Computed values

cubic intermetallic ZrPdSn [F-43m, cubic]
functional: DFT-r2SCAN
maximum thickness-shear mode (TSM) coupling k²: 0.1 %
max. clamped-film piezoelectric constant e31,f: 0.11 C m⁻²
maximum energy harvesting figure of merit e<sub>31</sub>,f²/ε: 0.1 GPa